At the r2SCANh level, tetragonal GdCuHg2Cd12S16 [#121] shows a total magnetic moment per atom of 0.22 μB/atom.
At the DFT-HSE06 level, Ho3TaO7 [P1] (remark: 4f levels left out) shows a computed minimum direct band gap of 5.16 eV.
At the DFT-HSE06 level, monoclinic RuVO2F6 [#5] shows a computed E_g of 2.20 eV.
At the DFT-HSE06 level, monoclinic Pb15RhS32 [#5] shows a crystal density of 6.14 g/cm³.
At the DFT-r2SCAN level, tetragonal W42Tc6Si11 [#99] (element: Si) shows a specific surface energy of the easiest face in its most favourable termination of 2.76 J/m2, a work function ϕ of the energetically favoured termination of the easiest-to-form crystal face of 5.12 eV and a Si fraction of the lowest-energy surface in top view of 91 %.
According to DFT-r2SCAN, orthorhombic TaRu2 [#62] has a formation energy per atom of -0.32 eV per atom.
According to HSEsol, monoclinic ordered Mg8.5Zn2.5GaSe12 [#6] has a crystal density of 3.83 g/cm³.
According to DFT-r2SCAN, trigonal Ti4Au5C3 [#164] has a crystal density of 11.99 g/cm³, an energy above the lowest-energy combination of other phases of 0 meV/atom, an E_coh of 5.51 eV per atom and a density of states at the Fermi level of 0.28 per eV per atom.
According to DFT-r2SCAN, the (-111) surface of Na22Sb7S31 [P1] has a specific surface energy of 0.25 J/m2.
At the DFT-r2SCAN level, the (010) surface of SrLa8Zr7N16 [P1] shows a specific surface energy of 1.10 J/m2.
According to r2SCAN+U, monoclinic Li3Zn2FeO6 [#12] has a formation energy per atom of -1.74 eV per atom.
At the DFT-r2SCAN level, rhombohedral ordered Cd0.5Zn0.5SnO3 [#146] shows a K_0 of 186 GPa.
According to DFT-r2SCAN, tetragonal LaCo2B2 [#139] has a crystal density of 7.02 g/cm³, an energy above the lowest-energy combination of other phases of -55 meV/atom, an E_coh of 5.57 eV per atom and a density of states at the Fermi level of 0.40 per eV per atom.
According to r2SCAN+U, Mn3Al2Si3O12 [Ia-3d] (remark: the magnetic order is undecided) has a total magnetic moment per atom of 0.00 μB/atom.
At the DFT-r2SCAN level, an orthorhombic HfAs2(210) slab [#62] shows a specific surface energy of 0.97 J/m2.
According to r2SCAN+rVV10, orthorhombic Cs2NaAs [#63] has a modulus of rigidity of 6 GPa and an elastic modulus (E) of 15 GPa.